[r²SCAN] MgCu3S2Se2 (space group No. 160): volume = 19.9 Å^3/atom
[PET-MAD-S 1.6 (machine-learned potential)] HfTi3N2 (space group No. 99), uniaxial [001] strain of +1.5%: volume = 13.0 Å^3/atom